DFT results

At the r²SCAN+rVV10 level, Ta2OTe4Br10 (P-1) shows a stiffness coefficient c24 of 5.1 GPa, a stiffness coefficient c25 of 0.9 GPa, a stiffness coefficient c26 of 0.2 GPa, a stiffness coefficient c34 of 2.2 GPa, a stiffness coefficient c35 of 3.1 GPa and a stiffness coefficient c36 of 0.2 GPa.

At the DFT (r2SCAN) level, Mg2CoN2 (C2/m) shows a cell volume per atom of 11.8 A^3/atom.

At the DFT (r2SCAN) level, V2FeCo2 (Cmc2_1) shows a V 3d orbital occupancy per atom of 4.0, an occupied V 3d band centre relative to E_F of -2.21 eV, a Fe 3d orbital occupancy per atom of 6.8, an occupied Fe 3d band centre relative to E_F of -2.57 eV, a Co 3d orbital occupancy per atom of 7.8 and an occupied Co 3d band centre relative to E_F of -2.69 eV.

At the DFT (r2SCAN) level, Tl2CrO4 (Pnma) shows a band-gap shift per unit pressure of -121 meV/GPa, a calculated derivative of the band gap with respect to ln V of 3.11 eV, a calculated hydrostatic deformation potential of the lowest direct gap (dE/d ln V) of 2.67 eV and a bulk modulus B of 25.7 GPa.